Simulation summary

## trigonal In₆PAs₃Sb₂ [P3m1, No. 156], neutral Asᵢ, 36 atoms per supercell
WC results
DOS within ~0.4 eV of EF: 0.427 states/eV per atom

## monoclinic PdNiSi₂(001) [P2₁, No. 4], 13.9-Å-thick slab
DFT (PBE) results
vacuum work function: 4.67 eV

## trigonal B₂AsSb(11-20) [P3m1, No. 156], 5.3-Å-thick slab
DFT (PBE) results
specific surface energy: 1.04 J m-2

## orthorhombic Sc₂PBr₂Cl [Pmmm, No. 47]
DFT (PBE) results
formation enthalpy: -1.42 eV/atom

## trigonal In₃PAs₂(11-20) [P3m1, No. 156], 4.3-Å-thick slab
DFT (PBE) results
EA: 3.57 eV

## Pt2NiCuAl4 [Amm2]
DFT (PBE) results
DOS within ~0.4 eV of EF: 0.298 states/eV per atom

## MnSb, (10-10) film, about 10 Å thick, with P for the outermost Sb
DFT (PBEsol) results
total magnetic moment per atom: 1.51 Bohr magnetons per atom

## monoclinic SnSSe [Cm, No. 8], isolated sheet, 2L
PET-OMAD-S+D3(BJ) (machine-learned potential) results
cleaving energy: 0.58 J m-2

## monoclinic AgAl₆ [C2/m, No. 12]
DFT (PBEsol) results
DOS within ~0.2 eV of EF: 0.374 states/eV per atom

## chalcopyrite AgGaS₂(110) [I-42d, No. 122], 8.2-Å-thick slab
SCAN results
EA: 4.13 eV

## Sn₃PbO₄, neutral Vac_Pb in a sheet, 32-atom supercell, elemental reference states
r²SCAN+rVV10 results
remark: doubtful: it includes the strain energy of another functional's geometry
formation energy: 2.90 eV

## orthorhombic IrNiSi₂ [Pmm2, No. 25]
DFT (PBE) results
a: 2.914 Å
unit-cell parameter b: 3.543 Å
lattice constant c: 14.93 Å